formula, symmetry, method, transverse speed of sound in a polycrystal [km/s], elastic Debye temperature [K]
Sr2TaTiNi2As4, C222, r²SCAN, 2.075, 253.0
PdPtNi2SiGe, P21/m, MACE-MPA-0 (machine-learned potential), 2.114, 298.2
Cd2Hg8Se3STe6, Pm, PET-MAD-S 1.6 (machine-learned potential), 1.298, 136.1
CoPtGe, P3m1, GGA-PBEsol, 1.734, 245.3
BeHg2ZnSeTe3, Pm, r²SCAN, 1.736, 189.2
CaSrBa2SeS3, Pm, PET-MAD-S 1.6 (machine-learned potential), 2.743, 291.9
NiPd2CoMn4, I4/mmm, GGA-PBEsol, 2.743, 388.1
SrNiSn2Pb, Imm2, PET-OMat-S (machine-learned potential), 1.507, 170.0